[HSE06] rutile GeO2 (P4_2/mnm, No. 136), W_Ge defect, charge state +2: on-site force constant of W along the softest direction = 29.9 eV/Å², W self-force constant in the principal direction of intermediate stiffness = 38.8 eV/Å², on-site force constant of W along the stiffest direction = 53.1 eV/Å²
[HSE06] 4H-SiC (P63mc), W on C's site, 4H polytype, hexagonal (h) C site, charge +3, 1 unpaired electron, W relaxed off the site, like an interstitial beside a vacancy (remark: from a small supercell, whose images affect the defect strongly): on-site force constant of W along the softest direction = 23.4 eV/Å², W self-force constant in the principal direction of intermediate stiffness = 39.5 eV/Å², on-site force constant of W along the stiffest direction = 41.1 eV/Å²